DFT results

Task: estimate the hybrid DFT (HSE06) result for a Sc substitutional on Hf paired with a W substitutional on Hf in monoclinic HfO2 (P21/c) (charge 0, spin 1/2, about C1 symmetry, nucleus: Sc with 7 O at 2.05 to 2.31 Å, part of the defect, 3.26 Å from the atom with the most spin) (remark: transition-metal guests' couplings missed their lab check).
Answer: ⁴⁵Sc isotropic hfc constant 9.18 MHz and anisotropic hyperfine constant b of ⁴⁵Sc (A∥ = a + 2b) 1.00 MHz

Q: What does PBEsol on HSE06 geometries give for a Sc substitutional on Al paired with a N monovacancy in AlN (charge -2, spin 1/2, about C1 symmetry, nucleus: Sc with 3 N at 2.13 to 2.18 Å, part of the defect and with the most spin) (remark: transition-metal guests' couplings missed their lab check; the orbital term is left out, and may be large)?
A: The ⁴⁵Sc isotropic hfc constant is 12.6 MHz and the anisotropic hyperfine constant b of ⁴⁵Sc (A∥ = a + 2b) is 29.2 MHz.

Q: What does DD-PBE0 on HSE06 geometries give for Sc on Y's site in cubic Y2O3 (Ia-3) (charge +1, spin 1/2, on the Y site with 6 O at a mean 2.28 Å, about C1 symmetry, nucleus: Sc with 6 O at 2.07 to 2.29 Å, part of the defect, 2.29 Å from the atom with the most spin) (remark: transition-metal guests' couplings missed their lab check)?
A: The ⁴⁵Sc isotropic hfc constant is -11.3 MHz and the anisotropic hyperfine constant b of ⁴⁵Sc (A∥ = a + 2b) is -0.28 MHz.

Q: What does PBEsol on HSE06 geometries give for Sc on Ga's site next to a vacancy of Ga in wurtzite GaN (P63mc) (charge -2, spin 1/2, about C1 symmetry, nucleus: Sc with 4 N at 1.94 to 2.17 Å, part of the defect, 4.59 Å from the atom with the most spin) (remark: transition-metal guests' couplings missed their lab check)?
A: The ⁴⁵Sc isotropic hfc constant is -0.36 MHz and the anisotropic hyperfine constant b of ⁴⁵Sc (A∥ = a + 2b) is -0.40 MHz.